Calculated properties

[DFT-r2SCAN] AlAs [F-43m], B_Al at the As core of the 90° Shockley partial dislocation, Burgers vector 1/6⟨112⟩, line along ⟨110⟩, glide plane (111), core structure: glide set, with the double-period reconstruction, one defect per 16.1 Å of line: nearest-neighbor distance of B at the dislocation core, charge state 0 = 2.11 Å, Löwdin charge on B at the dislocation core in charge state 0 = -0.37 e, distance from the dislocation core center to the most stable site, q = 0 = 4.2 Å, excess Voronoi volume of its most stable site in the clean dislocation core, for charge state 0 = -3.6 %
[PW6B95-D3(BJ)//ωB97X-D3(BJ)] entrance-channel complex of the gas-phase Hf(CH3O)4 + O → Hf(CH3O)3(HCHO) + OH abstraction, triplet state (remark: not checked against measurements): ΔH(298 K) relative to separated reactants = -50.1 kJ mol⁻¹
[DFT-r2SCAN] V_O defect in the interface region of Si4O5N2 on Si(001), 1.3 Å into the Si from interface 2, total charge 0, reaction: Si-Si + H2 → Si-H + H-Si (remark: one path at one site in one model; not checked against measurements): activation energy of the forward reaction = 0.99 eV, activation energy of the reverse reaction = 1.44 eV, reaction energy = -0.45 eV
[r²SCAN-D4//ωB97X-D3(BJ)] pre-reactive complex for the protonolysis reaction MoO2(OH)Br + H2O → MoO2(OH)2 + HBr in the gas phase, multiplicity: singlet (remark: not checked against measurements): ΔH(298 K) relative to separated reactants = -39.8 kJ mol⁻¹
[ωB97M-V/C-PCM//B3LYP-D4] Si–N bond cleavage by aqueous H2PO4⁻ in the silicon nitride cluster model Si(NH2)(OH)2-NH2, associative pathway, 3 additional explicit waters, etchant concentration 1 mol/L (remark: this method missed its lab check): relative Gibbs energy of the post-reaction complex (25 °C, separated reactants as zero) = -55.1 kJ mol⁻¹
[DFT-HSE06] diamond cubic Si [Fd-3m], Bi on Si's site next to a vacancy of Si, charge 0, spin 1/2, about Cs symmetry, nucleus: Si with 3 Si at 2.34 to 2.35 Å and 1 Bi at 2.71 Å, 4.52 Å from the atom with the most spin, mean of 2 alike (remark: the ground state is unsure; may be spin-contaminated; the isotropic part lacks core polarization): ²⁹Si isotropic hf coupling (A_xx + A_yy + A_zz)/3 = -45.0 MHz, A_dip(²⁹Si) (A∥ = A_iso + 2A_dip) = -11.1 MHz
[DFT-HSE06] amorphous InGaZnO4 capped with amorphous SiO2 (model no. 2), Zn atom (bonded to 3 O at 1.89 to 1.97 Å and 1 F at 2.14 Å; bonded to the added F; 4.2 Å into the amorphous InGaZnO4 from the interface) at an O vacancy with added F (charge +1; 3.5 Å into the amorphous InGaZnO4 from the interface) in a stack (remark: one small model of the interface): ground-state intrinsic atomic orbital (IAO) charge on the zinc atom = 1.53 e
[PBEsol on r²SCAN geometries] OsAl [Pm-3m], Rh migration by the vacancy mechanism, on Os's site, paired with a vacancy of Os (remark: the same calculation in r2SCAN missed its lab check): E_a for diffusion at constant c_v = 2.99 eV
[HSE06 at r²SCAN's lattice] C-type Sc2O3, oxygen vacancy adjacent to a hydrogen interstitial (V_O–H_i), charge +1, C1 symmetry, local vibrational mode: the 2nd highest of 3 (remark: the H fills the vacancy): harmonic vibrational frequency = 945 cm-1
[HSE06-D3(BJ)//r²SCAN+rVV10] α-AlF3(01-12) at its fivefold site, ligand transfer F* + HBr → Br* + HF, which hands Br to a top Al atom (originally bonded to 5 F), 1.92 nm² cell (remark: r2SCAN+rVV10 missed its lab check on barriers; no saddle was found; the ligand ends on another atom): activation energy from the adsorbed state = 1.17 eV
[HSE06 ΔSCF on r²SCAN+rVV10 geometries] β-Si3N4(0001) surface with 6.0 NH2 and 6.0 NH groups per nm², N atom (in a molecule with no bond to the surface; bonded to H, N and C; donating an H bond to N) of intact adsorbed benzotriazole, at a coverage of 0.67/nm² (remark: its lab check passed, but had no case like this): N 1s binding energy (referenced to the vacuum level of the adsorbate-free surface, calibrated to one measured line) = 404.73 eV, XPS chemical shift of N 1s from the substrate component = 4.30 eV
[DFT (LDA)] Zn/Ta co-substituted rutile TiO2 (2 Zn and 4 Ta per 12 f.u., each replacing one Ti), lowest arrangement found, stress-free, space group Cmmm, the ideal rutile cell's axes a ≤ b (remark: not checked against measurements): a-axis lattice constant = 4.621 Å, b-axis length = 4.621 Å, unit cell parameter c = 2.986 Å, volume per f.u. = 31.88 Å^3, max(abs(α − 90°), abs(β − 90°), abs(γ − 90°)) = 0.5 °
[rev-vdW-DF2] decomposition of surface-bound SiF3N(CH3)2 to surface-bound SiF2N(CH3)2 and F on Si-terminated ZrSi2(021) (c < a < b): Si-F separation at the saddle point for the dissociating bond = 1.72 Å, imaginary frequency of the transition state (magnitude, rigid slab) = 95 cm-1, q_Bader(ads) at the TS = -0.29 e, zero-point energy contribution to the forward activation barrier = -0.04 eV
[LAK on r²SCAN geometries] amorphous InGaZnO4 quenched at 270 K/ps, O atom (bonded to 2 In and 1 Ga; 3.28 Å from the defect) at an O vacancy with one H 3.0 Å away (charge -1; as H on metal; the missing O was bonded to 1 In, 1 Ga and 1 Zn; the metals nearest to the vacant site are Zn at 1.6 Å, In at 2.0 Å, Ga at 2.5 Å, Zn at 3.1 Å and Zn at 3.5 Å) (remark: such values missed their lab check; a learned potential made the glass; it may ionize in a larger cell; metals trap two of the electrons, and in HSE06 such forms are almost never as stable as charge +1; includes a lasting rearrangement of the glass): ¹⁷O quadrupolar coupling constant C_Q = 3.88 MHz
[DFT-HSE06] GaN, arsenic at the nitrogen position adjacent to calcium at the gallium position (As_N–Ca_Ga), charge 0, spin 1/2, about C3v symmetry, nucleus: Ga with 4 N at 1.96 to 1.97 Å, 3.12 Å from the atom with the most spin: C_Q(⁶⁹Ga) = 1.33 MHz, asymmetry parameter η = 0.00, Voronoi spin population of the atom = 0.003 electrons, site-projected net spin of s character (PAW sphere) = -0.001 electrons, PAW-sphere p spin population of the atom = -0.004 electrons, N_d↑ − N_d↓ in the atom's PAW sphere = 0.001 electrons
[DFT-r2SCAN] a-Ga-Zn-O (cation ratio Ga:Zn = 1:2), O atom (bonded to 1 Ga and 3 Zn; 3.18 Å from the defect) at an O vacancy with one H 3.9 Å away (charge -1; as H on metal; the missing O was bonded to 4 Zn; the metals nearest to the vacant site are Zn at 1.6 Å, Zn at 1.8 Å, Zn at 1.9 Å, Zn at 2.1 Å and Zn at 2.9 Å) (remark: not checked against measurements; a learned potential made the glass; it may ionize in a larger cell; metals trap two of the electrons, and in HSE06 such forms are almost never as stable as charge +1; without the cell's charged background, about 0.2 eV higher per unit of positive charge; with the core hole its sign may differ): initial-state oxygen 1s core-electron binding energy minus its mean value in the film without defects = -0.42 eV, initial-state O 1s core-level binding energy shift relative to the same atom in the defect-free structure = -0.15 eV